Calculated properties

We ran MACE-MPA-0 (machine-learned potential) on RuBC (P21/m) and found that its volume is 8.7 Å³ per atom.
When Fe8MgV3 (R3m, no. 160) is calculated with r²SCAN (remark: doubtful), the energy of formation is 0.06 eV per atom.
When LiMgPbPd (F-43m, no. 216) is calculated with r²SCAN, the volume is 18.0 Å³ per atom.
When Rb2FeF5 (P4/mmm) (+3% uniaxial strain along [001]) is calculated with PBEsol+DMFT, the computed band gap is 5.79 eV.
We ran GGA-PBEsol on FeLa2MgS6 (R-3, no. 148) and found that its volume is 19.6 Å³ per atom.
We ran SevenNet-0 (machine-learned potential) on CdCuGaS3 (Cm, no. 8) (P1 order with 57% unlike pairs) and found that its energy of formation is -0.57 eV per atom.
We ran GGA-PBEsol on Cu2MgSe4Si (I-42m, no. 121) and found that its hole mass (harmonic mean over directions) is 0.312 m_e, its shear modulus (Hill average) is 23.77 GPa, its Young's modulus (Hill average) is 63.86 GPa, its elastic constant C11 is 90.19 GPa and its elastic constant C12 is 61.64 GPa.
When Cd7HgSe7Te (P3m1, no. 156) is calculated with r²SCAN, the computed smallest direct gap is 0.201 eV.
When Mn2RuGaN (P4/mmm) is calculated with TPSS, the density of states within about 0.2 eV of the Fermi level is 0.844 states/eV per atom, the spin polarisation near the Fermi level is -31.42 % and the largest spin moment on one atom is 2.614 μB.
We ran HSE on wurtz-stannite CdCu2S4Si and found that its longest distance from S to its first shell of neighbours is 2.565 Å.
We ran HSE06+BSE on AlGa2N4Sc (Pmm2, no. 25) and found that its reflectance at 589 nm is 18.22 % and its refractive index at 589 nm is 2.490.
When MgPt2Al (P4/mmm) is calculated with r²SCAN, the elastic Debye temperature is 323.0 K.